fluorinated ZnO(10-10) (wurtzite) with F at 11.9 per nm², O atom (bonded to Ru, and to Zn of the surface) of intact adsorbed RuO4, 0.75 nm⁻² coverage; r2SCAN+rVV10 (remark: the surface is metastable, as it has a lower form); bond length O-Ru 1.71 Å; bond length O-Zn (to the surface) 2.13 Å; height above the adsorbate-free surface's top heavy atom 0.0 Å